Calculated properties

| Compound | Symmetry | System | Theory | Remark | Smallest-magnitude principal value of the ⁶⁹Ga hyperfine tensor [MHz] | ⁶⁹Ga A-tensor eigenvalue of intermediate magnitude [MHz] | Largest-magnitude principal value of the ⁶⁹Ga hyperfine tensor [MHz] |
|---|---|---|---|---|---|---|---|
| wurtzite GaN | #186 | iron-calcium pair (Fe_Ga–Ca_Ga), charge +1, spin 5/2, about Cs symmetry, nucleus: Ga with 4 N at 1.91 to 1.96 Å, 3.23 Å from the atom with the most spin, mean of 2 alike | DFT-HSE06 | the ground state is unsure; the isotropic part lacks core polarization | 11.2 | 11.6 | 16.5 |
| β-Ga2O3 | - | gallium-magnesium pair (Ga_i–Mg_Ga), charge +1, spin 1/2, on the Ga site with 6 O at a mean 2.00 Å, about C1 symmetry, nucleus: Ga with 4 O at 1.82 to 2.21 Å and 1 Ga at 2.48 Å, part of the defect and with the most spin | DFT-HSE06 | this charge is never the stable one; the isotropic part lacks core polarization | 2243 | 2247 | 2474 |